Computed values

We ran HSE on threefold-coordinated oxygen vacancy adjacent to Ti and Al in HfO2 at Δμ(O) = −0.4 eV (remark: Fermi level 2 eV below the conduction edge) and found that its formation energy is 3.98 eV.